Calculated properties

* orthorhombic LiH₂N in Fddd: GGA-PBEsol static k value 6.6
* monoclinic ZrCl₄ in P2/c: PBE+D3(BJ) static k value 6.1
* Ga3B3As5N in P31m: GGA-PBEsol (remark: doubtful) static k value 13.0
* hexagonal SrCl₂ in P6̄2m: GGA-PBEsol static k value 14.0; vs lab value: SrCl2 (Fm-3m): static permittivity 9.19 (298 K)
* tetragonal K₂Na₃Cl₅ in I4/mmm: GGA-PBEsol static k value 8.4
* scheelite-type LuVO₄: GGA-PBE static k value 17.3
* orthorhombic Pb₂ZrTiO₆ in Pmm2: GGA-PBE static k value 143.4; vs lab value: PbZr0.5Ti0.5O3 (alloy): static permittivity 625 (bulk ceramic)
* Mg3ZnO4 in Amm2: GGA-PBE static k value 6.5
* monoclinic AlGa₃P₂As₂ in Pm: GGA-PBEsol (remark: doubtful) static k value 13.0
* cubic Zn₄TeS₃ in P4̄3m: GGA-PBE (remark: doubtful) static k value 10.5
* trigonal CaBe₂CS in P3m1: GGA-PBE static k value 14.6
* tetragonal Mg₂SSe in P4̄m2: GGA-PBEsol static k value 7.0